Calculated properties

Compound, Space group, Case, experimental value, Functional, Result
NiAu2GeO4, P2/m, -, -, r2SCAN+U, bulk modulus B 174 GPa
AgCu5O3, P-3m1, "temperature: 600, bands: hse06, carriers: holes, doping: 19", -, "AMSET without the carriers' screening of phonons (r2SCAN's bands fitted to HSE06's, with spin-orbit coupling)", hole mobility at 600 K (AMSET) 4 cm² V⁻¹ s⁻¹; AMSET hole mobility along the second-best axis at 600 K 6 cm² V⁻¹ s⁻¹; fraction of hole scattering due to polar phonons in the pure crystal at 600 K 88 %; hole POP scattering rate at 600 K (undoped crystal) 141.4 per ps; AMSET carrier mobility at a p-type doping level of 10¹⁹ cm⁻³ and T = 600 K 3 cm² V⁻¹ s⁻¹; AMSET electrical conductivity at 600 K for a hole concentration of 10¹⁹ cm⁻³ 6 S/cm
Sc5Te4Se, I4/mmm, -, -, r2SCAN+rVV10, ΔHf -1.40 eV/atom
TlYCdTe3, Cmcm, -, -, HSE06, calculated minimum vertical gap between the valence and conduction bands 2.31 eV; calculated band gap including spin-orbit coupling 1.64 eV
Cu7Be6, P4/m, -, -, r²SCAN, ρ_calc 6.56 g/cc; energy above the convex hull of competing phases 9 meV/atom; cohesive energy per atom 3.95 eV/atom; DOS at EF 0.25 per eV per atom
CdZnSb3As, P41, -, -, r²SCAN, bulk modulus B 43 GPa
hollandite KV4O8, -, -, -, r²SCAN, "maximum local moment m_max 0.99 μB; saturation magnetization 0.41 T; magnitude of the spin polarisation P at the Fermi energy 100 %; lowest energy among non-FM spin configurations, referenced to FM 16 meV per magnetic atom"
Na3As, Fm-3m, -, Na3As (P63/mmc): formation enthalpy = -217.7 kJ/mol, r2SCANh, ΔHf -0.52 eV/atom